Calculated properties

HISS gives a complex of a W-for-Hf substitution and a Si-for-Hf substitution in monoclinic hafnium(IV) oxide in No. 14 (total spin moment of 1 μB in the +1 charge state and 2 μB in the 0 charge state, with a metastable structure in the 0 charge state) (remark: the host also self-traps holes; such values missed their lab check) a vertical emission energy for recombination of a valence band hole with the defect in charge state 0 of 3.39 eV and a vertical valence-band-to-defect transition energy, initial charge +1 of 5.53 eV.